r2SCAN+rVV10 predicts that Sb2N5F11 in C2/c has a crystallographic density Dx of 3.44 g/cm3, an energy above the convex hull of competing phases of 128 meV atom⁻¹ and an energy of cohesion of 3.74 eV atom⁻¹.
DFT (r2SCAN) gives Pt32Si16F in P4/mmm (NM calculation) a crystallographic density Dx of 14.93 g/cm3, an energy of cohesion of 6.00 eV atom⁻¹ and a DOS at the Fermi level of 0.243 per eV per atom.
DFT (r2SCAN) gives Mg3Rh2Hg in P-3m1 a crystallographic density Dx of 8.25 g/cm3, an energy above the convex hull of competing phases of 37 meV atom⁻¹, an energy of cohesion of 3.15 eV atom⁻¹ and a DOS at the Fermi level of 0.59 per eV per atom.
DFT (r2SCAN) gives CrFe4 in Fmmm a crystallographic density Dx of 7.92 g/cm3, an energy above the convex hull of competing phases of 99 meV atom⁻¹, an energy of cohesion of 4.33 eV atom⁻¹ and a DOS at the Fermi level of 0.67 per eV per atom.
DFT (r2SCAN) gives Ga2Si2O7 in P-1 a crystallographic density Dx of 4.22 g/cm3, an energy above the convex hull of competing phases of 32 meV atom⁻¹ and an energy of cohesion of 5.70 eV atom⁻¹.
hybrid DFT (HSE06) predicts that LiNd5S8 in I-4 has a crystallographic density Dx of 5.27 g/cm3 and an energy above the convex hull of competing phases of 14 meV atom⁻¹.
DFT (r2SCAN) predicts that Cd3(BO3)(PO4) in Pna2_1 has a crystallographic density Dx of 5.45 g/cm3, an energy above the convex hull of competing phases of -12 meV atom⁻¹ and an energy of cohesion of 4.72 eV atom⁻¹.
DFT (PBEsol) gives Sc4Sn3 in I-43d a crystallographic density Dx of 5.50 g/cm3, an energy above the convex hull of competing phases of 35 meV atom⁻¹ and a DOS at the Fermi level of 0.23 per eV per atom.
DFT (r2SCAN) gives CaYO2(O2) in Cm a crystallographic density Dx of 3.84 g/cm3, an energy above the convex hull of competing phases of 104 meV atom⁻¹ and an energy of cohesion of 5.52 eV atom⁻¹.
r2SCANh gives Be16InGe15As32 in P-4 a crystallographic density Dx of 4.92 g/cm3 and an energy above the convex hull of competing phases of 11 meV atom⁻¹.
r2SCAN+rVV10 gives LiNi4Al8 in I4/mmm a crystallographic density Dx of 4.27 g/cm3, an energy above the convex hull of competing phases of 55 meV atom⁻¹, an energy of cohesion of 4.40 eV atom⁻¹ and a DOS at the Fermi level of 0.31 per eV per atom.
r2SCAN+U predicts that CrVMoO7 in P-1 has a crystallographic density Dx of 3.70 g/cm3 and an energy above the convex hull of competing phases of 5 meV atom⁻¹.
DFT (r2SCAN) predicts that CaBiVO5 in Pbca has a crystallographic density Dx of 5.32 g/cm3, an energy above the convex hull of competing phases of -39 meV atom⁻¹ and an energy of cohesion of 5.43 eV atom⁻¹.
DFT (r2SCAN) gives In8As7N in F-43m a crystallographic density Dx of 5.69 g/cm3, an energy above the convex hull of competing phases of 89 meV atom⁻¹, an energy of cohesion of 3.02 eV atom⁻¹ and a DOS at the Fermi level of 0.07 per eV per atom.
r2SCAN+rVV10 gives BiScTe3 in R3m a crystallographic density Dx of 6.53 g/cm3, an energy above the convex hull of competing phases of 24 meV atom⁻¹ and an energy of cohesion of 3.66 eV atom⁻¹.
DFT (r2SCAN) predicts that Ti5CuSb2 in I4/mcm has a crystallographic density Dx of 6.53 g/cm3, an energy above the convex hull of competing phases of 17 meV atom⁻¹, an energy of cohesion of 4.50 eV atom⁻¹ and a DOS at the Fermi level of 0.81 per eV per atom.
DFT (r2SCAN) gives spinel magnesium thiochromite a crystallographic density Dx of 3.23 g/cm3, an energy above the convex hull of competing phases of -23 meV atom⁻¹ and an energy of cohesion of 4.18 eV atom⁻¹.
r2SCAN+U predicts that Ca3CuNi4(SO4)8 in P-1 has a crystallographic density Dx of 3.46 g/cm3 and an energy above the convex hull of competing phases of 29 meV atom⁻¹.
DFT (r2SCAN) gives Mn3Al2Ge in Cmmm a crystallographic density Dx of 5.80 g/cm3, an energy above the convex hull of competing phases of 19 meV atom⁻¹, an energy of cohesion of 3.71 eV atom⁻¹ and a DOS at the Fermi level of 0.41 per eV per atom.
HSEsol gives Bi12NiTa3O28 in P1 a crystallographic density Dx of 9.50 g/cm3 and an energy above the convex hull of competing phases of 64 meV atom⁻¹.
r2SCAN+U+rVV10 predicts that MnSn2I6 in C2/m has a crystallographic density Dx of 5.46 g/cm3 and an energy above the convex hull of competing phases of 12 meV atom⁻¹.
r2SCAN+D4 gives Ge8TeSe7 in P-1 a crystallographic density Dx of 5.32 g/cm3 and an energy above the convex hull of competing phases of 27 meV atom⁻¹.
DFT (r2SCAN) predicts that Er2SbSe in Pmmn has a crystallographic density Dx of 8.58 g/cm3, an energy above the convex hull of competing phases of 12 meV atom⁻¹ and a DOS at the Fermi level of 0.31 per eV per atom.
DFT (r2SCAN) predicts that LaYO2 in R-3m has a crystallographic density Dx of 5.15 g/cm3, an energy above the convex hull of competing phases of 120 meV atom⁻¹, an energy of cohesion of 6.50 eV atom⁻¹ and a DOS at the Fermi level of 0.15 per eV per atom.
r2SCAN+D4 predicts that Y4As3 in R-3m has a crystallographic density Dx of 5.17 g/cm3, an energy above the convex hull of competing phases of 55 meV atom⁻¹ and a DOS at the Fermi level of 0.39 per eV per atom.
revTPSS predicts that Zr3Zn2O in P4_132 has a crystallographic density Dx of 7.34 g/cm3 and a DOS at the Fermi level of 0.79 per eV per atom.
DFT (r2SCAN) gives Cu2ZnGeTe3S in Cm a crystallographic density Dx of 5.69 g/cm3 and an energy of cohesion of 3.15 eV atom⁻¹.
DFT (r2SCAN) predicts that Sc35GaSb18P18 in P3m1 (NM calculation) has a crystallographic density Dx of 4.61 g/cm3, an energy of cohesion of 4.81 eV atom⁻¹ and a DOS at the Fermi level of 0.275 per eV per atom.
DFT (r2SCAN) gives Sr2ThO4 in Pbam a crystallographic density Dx of 6.56 g/cm3, an energy above the convex hull of competing phases of 27 meV atom⁻¹ and an energy of cohesion of 6.44 eV atom⁻¹.
DFT (r2SCAN) predicts that ScInN2 in Pna2_1 has a crystallographic density Dx of 5.22 g/cm3, an energy above the convex hull of competing phases of 150 meV atom⁻¹ and an energy of cohesion of 4.99 eV atom⁻¹.
DFT (r2SCAN) gives Ca5Cr3O12 in Pnma a crystallographic density Dx of 3.30 g/cm3, an energy above the convex hull of competing phases of -1 meV atom⁻¹, an energy of cohesion of 5.51 eV atom⁻¹ and a DOS at the Fermi level of 0.29 per eV per atom.
DFT (r2SCAN) gives Th2C2Te in C2/c a crystallographic density Dx of 9.33 g/cm3, an energy above the convex hull of competing phases of -110 meV atom⁻¹, an energy of cohesion of 6.79 eV atom⁻¹ and a DOS at the Fermi level of 0.24 per eV per atom.